With r2SCAN on HSE06 geometries, we obtain for a V_Al-Mg_Al pair in wurtzite aluminum nitride (charge 0, spin 1, about Cs symmetry) (remark: the ground state is unsure; may be spin-contaminated) a total aluminum spin population of 0.01 electrons, a total magnesium spin population of 0.00 electrons and a total nitrogen spin population of 1.99 electrons.